Calculated properties

1. O vacancy with added N near the interface of amorphous HfO2 on monolayer WSe2, 2.0 angstroms inside the HfO₂ (amorphous) from interface 1: HISS (remark: one site in one model; includes a wider rearrangement of the stack; the same calculation in HSE06 missed its lab check) E_t − E_V (+1/-1, ML WSe₂) 0.22 eV